Simulation summary

crystal & space group & system & method & remark & result \\
\hline
amorphous In-Ga-O with In:Ga = 2:1 & - & O atom (neighbours Ga at 1.90 Å (which has 6 O), Ga at 1.93 Å (5 O), In at 2.06 Å (6 O)), defect-free quenched configuration #2, spectral broadening 1 eV, measured ZnO peak used as the energy calibration standard & r2SCAN with a full core hole & such values missed their lab check; a learned potential made the glass & O K-edge absorption onset at a cross section of 0.25 Mb 532.18 eV; centre of gravity of the oxygen K-edge X-ray absorption spectrum over 528–548 eV 539.04 eV; E_peak (O K-edge XAS, peak 1 of 3) 534.3 eV; O K-edge absorption peak energy (2nd of 3 peaks) 537.9 eV; O K-edge absorption peak energy (3rd of 3 peaks) 541.5 eV \\
GaN in the NaCl (B1) structure containing 25% calcium and 12.5% niobium on the metal sites & - & zero stress, one Ga₃₀Ca₁₂Nb₆N₄₈ special quasirandom structure (SQS) & DFT-LDA & not checked against measurements & a 4.468 Å \\
alpha-Al₂O₃ & R3̄c, rhombohedral & C–Ca complex (CO–CaAl), most stable geometry for each charge state & HSE06 hybrid DFT & not checked against measurements & ΔE_form at ε_vol = -1.5% (hydrostatic), q = +1, E_F at VBM 444 meV; ΔE_form at ε_vol = +1.5% (hydrostatic), q = +1, E_F at VBM -444 meV; formation energy at -2% (001) biaxial strain relative to the unstrained crystal, charge state +1, Fermi level at the valence band maximum 725 meV; formation energy at +2% (001) biaxial strain relative to the unstrained crystal, charge state +1, Fermi level at the valence band maximum -541 meV; strain-induced shift in formation energy for the lowest-energy defect orientation, uniaxial stress along [100], -1% strain, q = +1, E_F = E_VBM 110 meV; strain-induced shift in formation energy for the lowest-energy defect orientation, uniaxial stress along [100], +1% strain, q = +1, E_F = E_VBM -131 meV \\
amorphous In-Ga oxide (In:Ga = 1:2) & - & In atom (with a share of the trapped electrons; neighbours O at 2.14, 2.20, 2.28, 2.34, 2.53 and 2.62 Å; nearest metal In at 2.69 Å; 2.66 Å from the defect) at interstitial H (charge -1; as a hydroxyl; nearest metals Ga at 2.4 Å, Ga at 2.6 Å, In at 2.7 Å, Ga at 2.9 Å and In at 2.9 Å) & HSE06 on r2SCAN geometries & such values missed their lab check, which had only other elements; a learned potential made the glass; metals trap two of the electrons, and in HSE06 such forms are almost never as stable as charge +1; includes a lasting rearrangement of the glass & indium-115 quadrupolar coupling C_Q -347 MHz; EFG tensor asymmetry 0.41 \\
α-cristobalite SiO₂(101) at 4.9 NH₂/nm² & - & etch step (*O)3Si(OH) + H2O(g) → (*O)2Si(OH)2 + *OH (H2O breaking the Si-O back bond, with a neighbouring group of the surface as the proton's relay), simulation cell of 1.63 nm² & transition-state theory on HSE06-D3(BJ)//r2SCAN+rVV10 with a ωB97M-V cluster correction & r2SCAN+rVV10 missed its lab check on barriers; a higher saddle may lie on the way; the surface is metastable, as it has a lower form & log base 10 of the number of barrier crossings per second per open site from the gas at 25 °C and 1 Torr -20.5; log base 10 of the number of barrier crossings per second per open site from the gas at 250 °C and 1 Torr -10.9; log base 10 of the number of barrier crossings per second per open site from the gas at 600 °C and 1 Torr -5.7; log10 of the rate constant in s⁻¹ for reaction from the adsorbed state at 25 °C -17.1; log10 of the rate constant in s⁻¹ for reaction from the adsorbed state at 250 °C -4.3; log10 of the rate constant in s⁻¹ for reaction from the adsorbed state at 600 °C 2.5 \\
shorted parallel-plate capacitor made of (0001)-oriented WZ Al₀.₈₆B₀.₁₄N and (111)-oriented, vanadium-terminated VN electrodes & - & 8 cation layers thick, ordered alloy with zigzag minority-cation chains, rock-salt VN strained to match the film, single domain & LDA on r2SCAN+rVV10 geometries & the same calculation in r2SCAN+rVV10 missed its lab check; an interface reacted; sensitive to spin; includes any change in the interface's bonding & change in the interfacial barrier E_C − E_F on ferroelectric switching (P away from minus toward the electrode) -0.18 eV \\
amorphous In-Ga oxide (In:Ga = 1:1) & - & Ga atom (bonded to 4 O; to 5 O without the defect; 2.55 Å from the defect) at an O vacancy (charge 0; the missing O was bonded to 1 In and 2 Ga; nearest metals Ga at 1.5 Å, In at 1.6 Å, Ga at 2.6 Å, Ga at 3.3 Å and In at 3.4 Å) & HSE06 on r2SCAN geometries & such values missed their lab check; a learned potential made the glass & quadrupole interaction constant C_Q of the ⁷¹Ga nucleus 30.0 MHz \\
Ga₂O₃ (amorphous) & - & O atom (bonded to 3 Ga at 1.85 Å), melt-quench model no. 6, without defects & r2SCAN with semicore states & such values missed their lab check; a learned potential made the glass & ¹⁷O quadrupolar coupling constant C_Q 5.63 MHz \\